{"formula": "Sr4CaO5", "sg": "I4/m, #87", "case": "(110) facet, outermost layer SrO, subsurface CaO, from the bulk band edges", "xc": "DFT-r2SCAN", "VBM depth below vacuum [eV]": 3.92}
{"formula": "YbAgO2", "sg": "R-3m, #166", "case": "(01-12) facet, outermost layer O, subsurface YbAg, from the bulk band edges", "xc": "DFT-r2SCAN", "electron affinity χ [eV]": 4.44}
{"formula": "Gd3NbO7", "sg": "Cmcm, #63", "case": "point defect V_O^0, site 16h at 0.2 0.38 0.53, O-rich", "xc": "DFT-r2SCAN", "formation energy of the unrelaxed defect [eV]": 6.59, "change in net magnetisation [μ_B]": 0.0}
{"formula": "TiSSe", "sg": "P-3m1", "case": "random alloy", "xc": "r²SCAN+rVV10", "alloy formation energy relative to the end members [meV atom⁻¹]": 1.7, "interaction parameter of mixing Ω_mix [eV per shared site]": 0.010, "crystal density [g/cm3]": 4.23, "deviation from Vegard's law, (V − V_Vegard)/V_Vegard [%]": 0.7}
{"formula": "Be2Ge2AsP3", "sg": "C2, #5", "case": "(11-1) facet, outermost layer BeP, subsurface GeP, from the bulk band edges", "xc": "DFT-r2SCAN", "VBM depth below vacuum [eV]": 5.39}
{"formula": "KAgSe", "sg": "P4/nmm, #129", "case": "(100) facet, outermost layer KAgSe, subsurface KAgSe, from the bulk band edges", "xc": "r²SCAN+rVV10", "VBM depth below vacuum [eV]": 3.95}
{"formula": "strontium cyanate", "sg": "R3c, #161", "case": "(11-20) facet, outermost layer O, subsurface O and Sr", "xc": "DFT-r2SCAN", "change in distance of the outermost O atoms from the slab midplane on relaxation [Å]": -0.08}
{"formula": "Ti4C3O", "sg": "R-3m, #166", "case": "(01-18) facet, outermost layer Ti4C3O, subsurface Ti4C3O", "xc": "DFT-r2SCAN", "γ_surf [J m⁻²]": 1.66}
{"formula": "alpha-Bi2O2(SeO3)", "case": "point defect Li_i, in the growth that favours it most", "xc": "r²SCAN+rVV10 with HSE06 band edges", "remark": "further charges may be stable", "ΔE_f(q = +1) with the Fermi energy at the VBM [eV]": -0.96, "ΔE_f(q = 0) with the Fermi energy at the VBM [eV]": 2.22}
{"formula": "Cu0.65Ag0.35GaTe2", "sg": "I-42d", "case": "random alloy", "xc": "r²SCAN+rVV10", "alloy formation energy relative to the end members [meV atom⁻¹]": 6.0, "interaction parameter of mixing Ω_mix [eV per shared site]": 0.106, "crystal density [g/cm3]": 5.99, "deviation from Vegard's law, (V − V_Vegard)/V_Vegard [%]": 0.0}
{"formula": "SrAu2SnS4", "sg": "I222, #23", "case": "(010) facet, outermost layer AuS2, subsurface SrSn, from the bulk band edges", "xc": "r²SCAN+rVV10", "electron affinity χ [eV]": 4.22}
{"formula": "LiAlSi2O6", "sg": "C2/c, #15", "case": "point defect H_i, in the growth that favours it most", "xc": "r²SCAN with HSE06 band edges", "ΔE_f(q = +1) with the Fermi energy at the VBM [eV]": -2.14, "ΔE_f(q = -1) with the Fermi energy at the VBM [eV]": 7.63}
{"formula": "UCu4Ag", "sg": "F-43m, #216", "case": "(111) facet, outermost layer a half layer of Ag, subsurface Cu", "xc": "DFT-r2SCAN", "workfunction [eV]": 3.92}
{"formula": "TaSn2", "sg": "Fddd, #70", "case": "(001) facet, outermost layer a half layer of Sn, subsurface Sn", "xc": "DFT-r2SCAN", "isotropic part of the surface stress tensor (positive for tension) [N/m]": 2.6}
{"formula": "CaAgSb", "sg": "Pnma", "case": "Fe on Ca's site", "xc": "DFT-HSE06", "acceptor level (0/-1) above E_v [eV]": 0.15, "acceptor level (0/-1) below E_c [eV]": 0.27}
{"formula": "Na2NiCrF7", "sg": "Imma", "case": "(010) surface, ending in Na (out of NaNiF) over 2 F and, on the other side, ending in NiF (out of NaNiF) over 2 F", "xc": "r²SCAN+U", "γ_avg [J m⁻²]": 0.79, "filled surface-state level above E_v [eV]": 0.26, "unoccupied surface-state position below the conduction band edge [eV]": 1.12, "mean direction-averaged surface stress (tensile positive) [N/m]": -0.4}
{"formula": "MgCdSn2As4", "sg": "I-4", "case": "As vacancy, in the growth that favours it most", "xc": "r²SCAN+rVV10 with HSE06 band edges", "remark": "further charges may be stable", "ΔE_f(q = 0) with the Fermi energy at the VBM [eV]": 1.72, "ΔE_f(q = -1) with the Fermi energy at the VBM [eV]": 2.30}
{"formula": "BaRu2O6", "sg": "P-31m", "xc": "DFT-r2SCAN", "ΔH_f [eV atom⁻¹]": -1.67}
{"formula": "α-AgI3O8", "case": "point defect Cu_i, in equilibrium with the phases into which the crystal would decompose", "xc": "r²SCAN with HSE06 band edges", "ΔE_f(q = +2) with the Fermi energy at the VBM [eV]": -0.37, "ΔE_f(q = +1) with the Fermi energy at the VBM [eV]": 0.58, "ΔE_f(q = 0) with the Fermi energy at the VBM [eV]": 3.21, "ΔE_f(q = -1) with the Fermi energy at the VBM [eV]": 4.84}
{"formula": "Zr5Si1.5Ir1.5", "sg": "P6_3/mcm, #193", "case": "substitutionally disordered alloy", "xc": "DFT-r2SCAN", "mean separation between nearest-neighbor zirconium and silicon atoms [Å]": 2.87, "mean separation between nearest-neighbor zirconium and iridium atoms [Å]": 2.87, "average Si–Si nearest-neighbor distance [Å]": 3.36, "mean separation between nearest-neighbor silicon and iridium atoms [Å]": 3.36, "average Ir–Ir nearest-neighbor distance [Å]": 3.12}
{"formula": "Ba4CoNbO8", "sg": "Cmmm, #65", "case": "(010) facet, outermost layer O, subsurface Ba2O", "xc": "r²SCAN+U", "isotropic part of the surface stress tensor (positive for tension) [N/m]": 1.3}
{"formula": "Ca5Ge3O11", "sg": "P-1, #2", "case": "point defect Sb_Ge, site 2i at 0.21 0.21 0.02", "xc": "r²SCAN with HSE06 band edges", "transition level (+1/-1) above E_v [eV]": 3.15, "transition level (+1/-1) below E_c [eV]": 2.04}
{"formula": "ZrS3", "sg": "P21/m", "case": "neutral S vacancy, site 2e at 0.03 0.25 0.83, S-rich", "xc": "r²SCAN+rVV10", "formation energy E_f [eV]": 0.68}
{"formula": "In7GaP8", "sg": "F-43m, #216", "case": "(100) facet, outermost layer a half layer of In, subsurface 4 P", "xc": "r²SCAN+rVV10", "change in distance of the outermost In atoms from the slab midplane on relaxation [Å]": -1.11}